When H-decorated O vacancy near the interface of amorphous SiO2 on amorphous InGaZnO4 (interface model 2) (3.4 Å into the amorphous InGaZnO4 from interface 2) is calculated with HSE06 (remark: one site in one model; shallow levels aren't counted; the passivant doesn't stay bonded at the defect; includes a wider rearrangement of the stack; its depth differs with its charge), the stable charge state q at EF = EV (amorphous InGaZnO4) is 3 e and the stable charge state with the Fermi level at the conduction band minimum of a-InGaZnO4 is 1 e. When substitutional Fe on an Ga site with added H near the amorphous Al2O3/amorphous InGaZnO4 interface (2.3 Å into the amorphous InGaZnO4 from interface 1) is calculated with HISS (remark: one site in one model; shallow levels aren't counted), the stable charge state q at EF = EV (amorphous InGaZnO4) is 2 e and the stable charge state with the Fermi level at the conduction band minimum of a-InGaZnO4 is 0.00 e.